Computed values

1. reaction Ru(cod)(CO)3* → Ru(cod)(CO)2* + CO* on Ru(0001), cod: 1,5-cyclooctadiene: harmonic transition-state theory on RPBE//rev-vdW-DF2 (remark: a ligand is bound by another atom than usual; the saddle is mainly another motion than the bond's breaking) log10 of the forward rate constant in s⁻¹ at 200 °C 13.0, log10 of the forward rate constant in s⁻¹ at 300 °C 13.1, log10 of the forward rate constant in s⁻¹ at 400 °C 13.1